{"formula": "I4/mmm La2BiO2(103) on Pm-3m KTaO3(110)", "xc": "r2SCAN+rVV10", "shortest distance across the interface [Å]": 1.99, "dipole potential step across the interface [eV]": -0.559}
{"formula": "Pm-3m TmIn3(100)/Pna2_1 ZnSiN2(010) junction", "xc": "r2SCAN+rVV10", "shortest distance across the interface [Å]": 2.17, "dipole potential step across the interface [eV]": -0.908}
{"formula": "Fm-3m Co2FeAl(111) on Fd-3m C(111), fit 2", "xc": "r2SCAN+rVV10", "shortest distance across the interface [Å]": 1.87}
{"formula": "Pbcn FeAl3Si2(100)/P4/nmm LaCuOS(101) junction", "xc": "r2SCAN+rVV10", "shortest distance across the interface [Å]": 1.73, "dipole potential step across the interface [eV]": 1.24}
{"formula": "Fd-3m C(110)/I4/mmm Bi2O2Se(112) junction", "xc": "r2SCAN+rVV10", "shortest distance across the interface [Å]": 2.01}
{"formula": "P3221 SiO2(10-10) on Pnma LaRhO3(110)", "xc": "r2SCAN+rVV10", "shortest distance across the interface [Å]": 1.63}
{"formula": "Pm-3m TbMg(100)/R-3c InF3(10-14) junction", "xc": "r2SCAN+rVV10", "shortest distance across the interface [Å]": 2.14, "dipole potential step across the interface [eV]": -2.71}
{"formula": "P4/mbm Mo3B2(201)/F-43m CuI(110) junction", "xc": "r2SCAN+rVV10", "shortest distance across the interface [Å]": 2.08, "dipole potential step across the interface [eV]": 0.651}